DFT results

LAK + Boltzmann transport with a constant mean free path gives SrIn4 (I4/mmm, #139) (r2SCAN structure) (remark: not checked against measurements) a transverse orbital magnetoresistance Δρ/ρ (averaged over three axes, with field times mean free path at 100 T nm) of 5.4 %, a transverse orbital magnetoresistance Δρ/ρ (averaged over three axes, with field times mean free path at 1000 T nm) of 90 %, a longitudinal orbital magnetoresistance Δρ/ρ (averaged over three axes, with field times mean free path at 100 T nm) of 3.2 % and a longitudinal orbital magnetoresistance Δρ/ρ (averaged over three axes, with field times mean free path at 1000 T nm) of 38 %.
B2GP-PLYP-D3(BJ)//ωB97X-D3(BJ) predicts that gaseous ZrH2 (name: zirconium dihydride) (remark: the singlet is spin-contaminated, so the true gap is probably about twice this) has an electronic energy of the singlet relative to the triplet of 0.12 eV.
HSE06+D3(BJ) gives an O dangling bond (backed by one Hf) near the interface of amorphous HfO2 on monolayer MoS2 (2.0 Å into the amorphous HfO2 from interface 1) (remark: one site in one model; this method missed its lab check; includes rebonding) a mass-weighted displacement ΔQ between the charge states (+1/-1) of 14.4 amu^½ Å.
r²SCAN+rVV10//rev-vdW-DF2 gives CH3CCH3(ads) → CH3CCH2(ads) + H(ads) on NiSi(111) with mixed Ni/Si termination (remark: the same calculation in rev-vdW-DF2 missed its lab check) an activation barrier from the adsorbed reactant of 1.00 eV.
r²SCAN+rVV10 gives a gain peak (mostly the antisymmetric N-H stretch of NH2 bonded to Si) in the infrared difference spectrum (after less before, reacting groups only, field normal to the surface, 20 cm-1 line width) of the step N-H* + SiMe3(NMe2) → N-SiMe3* + HNMe2 on NH2/H-terminated Si(100)-(2×1) (one of each per dimer, all NH2 on the same side of the dimer row) (1.2 nm² cell) (remark: not checked against measurements; this method's intensities are noisy on Si and Ge, and weak ones by twofold or more; the product may have lower forms) an infrared intensity gained (per cell, as that of one line of the same height) of 2.3 km/mol.
DD-PBE0 predicts that interstitial H in amorphous Ga-Zn-O with an Ga/Zn atomic ratio of 1/1 (162-atom sample no. 4) (remark: a learned potential made the glass; not checked against measurements) has a transition level below conduction band (+1/-1, between each charge's most stable site, counting only the hydride at -1) of 0.26 eV and a transition level below conduction band (+1/-1, between each charge's most stable site) of 0.26 eV.
RPBE ΔSCF on r²SCAN+rVV10 geometries predicts that an N atom (in C8H24N4Ta; bonded to 2 C and Ta) of the adsorbed product of the step Ta(NMe2)5 → Ta(NMe2)4* + NMe2* on bare (0001)-oriented ruthenium surface (coverage 0.99 per nm²) (remark: its lab check passed, but had no case like this; the product may have lower forms; the hole is probably overscreened in this small cell; a charge-transfer final state, so the main line may lie higher) has a core-level N 1s binding energy (from the Fermi level, calibrated to one measured line) of 398.20 eV.
LAK on r²SCAN geometries predicts that an O atom (of a hydroxyl; neighbours In at 2.08 Å (which has 5 O), In at 2.13 Å (6 O); H at 0.991 Å; 0.99 Å from the defect) at interstitial H (charge -1; as a hydroxyl; nearest metals Ga at 2.4 Å, In at 2.6 Å, In at 2.6 Å, In at 2.6 Å and In at 2.9 Å) in amorphous In-Ga-Zn oxide (In:Ga:Zn = 2:2:1) (remark: such values missed their lab check; a learned potential made the glass; it may ionize in a larger cell; metals trap two of the electrons, and in HSE06 such forms are almost never as stable as charge +1) has a quadrupole coupling C_Q of ¹⁷O of 5.72 MHz and a field-gradient asymmetry η of 0.72.
r²SCAN molecular dynamics predicts that the recoil ejection of O from the surface of bare α-Al2O3(1-102) (kick along the outward normal to the O atom, which has 3 O-Al bonds to the surface and is outermost, 1.22 nm² cell at 0 K, one trajectory after a recoil of 11.69 eV) has a magnetic moment within the O's atomic spheres (at 4.62 fs) of 0.00 μB, a magnetic moment within the O's atomic spheres (at 9.76 fs) of 0.00 μB, a magnetic moment within the O's atomic spheres (at 14.81 fs) of 0.00 μB, a magnetic moment within the O's atomic spheres (at 22.38 fs) of 0.64 μB, a magnetic moment within the O's atomic spheres (at 32.19 fs) of 1.13 μB and a magnetic moment within the O's atomic spheres (at 44.05 fs) of 1.24 μB.
ωB97M-V/SMD//B3LYP-D4 predicts that the aqueous cleavage of the Ge-Ge bond of GeH(SiH3)2-GeH3 (a cluster model of SiGe) by HF2⁻ (3 further explicit waters, etchant at 1 mol/L, direct path with no adduct) (remark: this method missed its lab check) has a Gibbs energy of the reactant complex relative to the separated reactants (25 °C) of 28.3 kJ/mol, a Gibbs energy of the first transition state relative to the separated reactants (Ge-F forms and Ge-Ge breaks, 25 °C) of 161.5 kJ/mol, a Gibbs energy of the intermediate relative to the separated reactants (with the bond broken and a new group on the center, 25 °C) of 148.3 kJ/mol and a Gibbs energy of the product complex relative to the separated reactants (25 °C) of 40.1 kJ/mol.
r²SCAN with a full core hole predicts that an O atom (neighbours In at 2.02 Å (which has 5 O), In at 2.06 Å (6 O), In at 2.16 Å (5 O)) in amorphous indium zinc oxide with an atomic In:Zn ratio of 1:1 (defect-free, quenched sample 1, 1 eV broadening, energy scale calibrated to ZnO's measured peak) (remark: such values missed their lab check; a learned potential made the glass) has an onset of the O K-edge absorption (where the cross-section reaches 0.25 Mb) of 531.28 eV, a centroid of the O K-edge absorption (over 528 to 548 eV) of 538.14 eV, a peak energy of the O K-edge absorption (1st of 3 peaks) of 533.4 eV, a peak energy of the O K-edge absorption (2nd of 3 peaks) of 539.1 eV and a peak energy of the O K-edge absorption (3rd of 3 peaks) of 544.8 eV.
r2SCAN predicts that O_i in Ni2Al3 (P-3m1, #164) (most stable site, O next to 4 Al, host Ni displaced off the lattice sites) has a vibrational energy ħω of O in the fixed host (lowest of three modes) of 31 meV, a vibrational energy ħω of O in the fixed host (middle of three modes) of 49 meV and a vibrational energy ħω of O in the fixed host (highest of three modes) of 62 meV.
RPBE predicts that H2S on the bare cobalt (0001) surface (coverage 1.19 per nm², intact) (remark: at best metastable, as a reacted form is lower in r2SCAN+rVV10) has a shortest bond from adsorbate S to surface Co of 2.25 Å.
HISS gives oxygen vacancy in amorphous In–Ga–O (In:Ga = 2:1) (180-atom sample no. 8, Fermi level at the conduction band minimum, against ½O2) (remark: a learned potential made the glass; not checked against measurements; the highest saddle's energy is only estimated) a lowest formation energy plus long-range migration barrier (charge +2) of 3.23 eV.
r²SCAN+rVV10 + spin-orbit coupling gives Au on S's site in free-standing monolayer 1T-HfS2 (remark: a shallow level, mostly set by the cell's size; depends on the cell's size; such values missed their lab check) a transition level above valence band (+1/0) of 1.35 eV, a transition level below conduction band (+1/0) of 0.21 eV and a transition level relative to the vacuum level (+1/0) of -5.29 eV.
transition-state theory on HSE06-D3(BJ)//r²SCAN+rVV10 gives MoCl5 adsorbed on a full inhibitor layer of trichloro(propyl)silane (bound by Si(nPr)Cl3 + H* → SiC3H7Cl2* + HCl; 2.6 per nm²) on a-Si3N4 with an areal density of 4.3 per nm² for NH2 and 4.3 per nm² for NH (1.16 nm² cell, gas at 10 Pa) (remark: not checked against measurements; its electronic state is in doubt; one patch of a glass that a learned potential made; the slab has a lower form; with estimated vibrations) a log10 of the equilibrium fractional coverage by the intact molecule, ignoring reactions (400 °C) of -8.2.
B2GP-PLYP-D3(BJ)//ωB97X-D3(BJ) gives the gas-phase ion-pair formation e⁻ + Rh(SiH3)(CO) → Rh(SiH3)⁻ + CO⁺ + e⁻ (remark: not checked against measurements; spin-contaminated) a thermochemical threshold energy at 0 K of 15.29 eV.
B3LYP-D4/C-PCM gives the second intermediate in the aqueous cleavage of the Si-N bond of Si(NH2)2F-NHSiH3 (a cluster model of silicon nitride) by HO2⁻ (keeping its O-O bond) (3 further explicit waters, etchant at 1 mol/L, associative path; at this point: adduct) a Si-N distance (bond to the leaving group) of 2.026 Å, a Si-O distance (new bond) of 1.709 Å and an angle between the new bond and the bond to the leaving group of 88 degrees.
PBEsol gives C at the Rh Σ3 (111)[1-10] symmetric tilt GB (fcc) (one solute atom per 0.75 nm²) (remark: the same calculation in r2SCAN missed its lab check) a segregation energy from an interstitial site in bulk Rh (negative if bound) (most stable site) of 0.00 eV.
transition-state theory on optB88-vdW//r²SCAN+rVV10 predicts that the reaction Ru(EtCp)* + H2 → RuH* + EtCpH on non-crystalline Ta2O5 with 4.7 OH groups per square nanometre and Ru(EtCp) grafted onto O by reaction of 1,1′-diethylruthenocene with a surface O-H group (EtCpH eliminated) (1.27 nm² cell, gas at 10 Pa) (remark: not checked against measurements; a lower path may exist; one patch of a glass that a learned potential made; the adsorbed molecule has a nearly broken bond; the saddle covers only part of the step; the slab has a lower form; with estimated vibrations) has a log10 of the rate constant of the reaction from the adsorbed state in s⁻¹ (250 °C) of 0.5.
r2SCAN gives an In atom (with a share of the trapped electrons; neighbours O at 2.05, 2.10, 2.15 and 2.22 Å; nearest metal In at 2.81 Å; 5.82 Å from the defect) at an O vacancy holding one H (charge -1; as H on metal; the missing O was bonded to 2 Ga and 1 Zn; nearest metals Ga at 1.8 Å, Zn at 2.0 Å, Ga at 2.8 Å, Zn at 3.1 Å and Zn at 3.6 Å) in amorphous InGaZnO4 of low density (5.24 g/cm³) (remark: a learned potential made the glass; it may ionize in a larger cell; metals trap two of the electrons, and in HSE06 such forms are almost never as stable as charge +1) a gain of s electrons in the atom's sphere (relative to the same atom without the defect) of 0.05.
r²SCAN+rVV10 predicts that SiHMe3 adsorbed on bare C54-TiSi2(001) (coverage 0.64 per nm², reacted: split into SiC3H9 (on Si and Ti) and H (on Si and Ti), 1 Si-H bond opened) (remark: not checked against measurements; the thin slab distorts; the surface is metastable, as it has a lower form; other products may be lower) has a reactive adsorption energy from the gas (negative if exothermic) of -0.99 eV.
HSE06 predicts that the O_C–V_Si pair in 4H-SiC (4H polytype, charge -1, spin 1/2, on the hexagonal site of C and the quasi-cubic site of Si, about C1 symmetry, nucleus: C with 3 Si at 1.78 to 1.79 Å, 3.37 Å from the atom with the most spin) has an isotropic ¹³C hyperfine coupling a of 18.6 MHz, an axial ¹³C hyperfine coupling b (A∥ = a + 2b) of 6.19 MHz, a net spin on the atom (in its Voronoi cell) of 0.065 electrons, a net s spin on the atom (in its PAW sphere) of 0.004 electrons and a net p spin on the atom (in its PAW sphere) of 0.034 electrons.
RPBE on rescaled r²SCAN geometries predicts that an isolated [2-1-10] nanowire with a diameter of 1.21 nm, made of WC (P-6m2, #187) (32 atoms per repeat, as W16C16, 300 K, current along the wire) (remark: not checked against measurements; functionals differ widely on its moments; its moments gain little, and may vanish with more k-points) has a ballistic conductance of 7.45 G₀, a ballistic conductance per cross-sectional area of 0.497 ×10¹⁵ S/m², a ratio to the bulk's ballistic conductance per area of 1.81, a ratio to the bulk's conductivity (at the same constant relaxation time) of 1.18 and a share of the ballistic conductance in the majority spin channel of 48 %.
ωB97M-V/SMD//B3LYP-D4 with no outer waters predicts that the aqueous conversion of [Ti(C9H6NO)(OH)3(H2O)] (distorted octahedral, singlet, ligand bound by 1 phenolic O and 1 ring N) to [Ti(C9H6NO)(OH)3] (trigonal bipyramidal, singlet, ligand bound by 1 phenolic O and 1 ring N) (balanced by liquid water; ligand, in any protonation state: 8-hydroxyquinolinate) (remark: not checked against measurements) has a standard Gibbs energy change at 25 °C of 1.4 kJ/mol.
r2SCAN predicts that an O vacancy near the interface of monoclinic HfO2(001) on amorphous SiO2 (1.7 Å into the monoclinic HfO2 from interface 2, at a site bonded to 3 Hf) (remark: one site in one model; one charge is only metastable; the same calculation in HSE06 missed its lab check) has a transition level above valence band of monoclinic HfO2 (0/-1) of 4.71 eV, a transition level above valence band of monoclinic HfO2 (0/-2) of 4.75 eV and a transition level above valence band of monoclinic HfO2 (-1/-2) of 4.79 eV.
r²SCAN+rVV10 gives tetragonal (P42/nmc) ZrO2 with Al on 12.5% of the cation sites and F on 6.25% of the anion sites (stress-free, one quasi-random Zr28Al4O60F4 cell) (remark: not checked against measurements) a shortest edge of the pseudocubic cell of 5.035 Å, a middle edge of the pseudocubic cell of 5.070 Å and a longest edge of the pseudocubic cell of 5.217 Å.
PBEsol (partly with r²SCAN force constants) + T-matrix and Boltzmann transport predicts that F_C in C (Fd-3m, #227) (charge +1, no free-carrier scattering, 1e20 defects/cm³) (remark: the same calculation in r2SCAN missed its lab check on dopants that give free carriers; from a small supercell, whose images affect the defect strongly) has a mean phonon-defect scattering rate from the mass change alone (4 THz) of 0.016 ns⁻¹, a mean phonon-defect scattering rate from the mass change alone (6 THz) of 0.088 ns⁻¹, a mean phonon-defect scattering rate from the mass change alone (8 THz) of 0.32 ns⁻¹, a mean phonon-defect scattering rate from the mass change alone (12 THz) of 2.6 ns⁻¹, a mean phonon-defect scattering rate from the mass change alone (16 THz) of 17 ns⁻¹ and a mean phonon-defect scattering rate from the mass change alone (24 THz) of 24 ns⁻¹.
rev-vdW-DF2 gives the formation of SiH2* and OH* from SiH2OH* on (10-11)-oriented hexagonal MoSi2 with a terminating Si layer (remark: not checked against measurements; the surface itself rearranges) a reaction energy (each species adsorbed separately) of -0.09 eV.
HISS gives an interstitial O2 molecule in amorphous In-Ga-Zn oxide (In:Ga:Zn = 5:1:6) (at a site beside a void where it rests at charge 0 as a triplet O2 molecule, with O bonded to Zn at 2.33 Å, and O bonded to In at 2.56 Å, Fermi level at the conduction band minimum, against O2 gas) (remark: a learned potential made the glass; not checked against measurements, and a related check on crystals missed; without dispersion; one site in one model) a formation energy (charge 0) of 1.46 eV and a formation energy (charge -2) of -0.58 eV.
r²SCAN+rVV10 gives tBuOH adsorbed on bare CoSi2(111), ending in a Si-Co-Si trilayer (coverage 0.91 per nm², intact) (remark: not checked against measurements) an adsorption energy (negative if bound) of -0.95 eV.
r²SCAN+rVV10 predicts that polar orthorhombic (Pca21) Hf0.5Zr0.5O2 with S on 3.12% of the anion sites (stress-free, one quasi-random Hf16Zr16O62S2 cell, uniform polarization reversal through the tetragonal structure) (remark: the tetragonal structure is distorted) has a mean travel of the anions relative to the cations of 0.652 Å and an effective charge of an anion over its travel of -1.95 e.